When a Bi atom (bonded to 3 Cu of the surface) of reacted BiCl3 (split into Bi (on Cu) and 3 × Cl (on Cu)) on clean Cu(111) (coverage 1.14 per nm²) is calculated with PBEsol ΔSCF on r2SCAN+rVV10 geometries (remark: its lab check passed, but had no case like this; its calibration, in a metal, may not carry over; other products may be lower), the Bi 4f7/2 binding energy (referenced to the Fermi level, calibrated to one measured line) is 156.41 eV.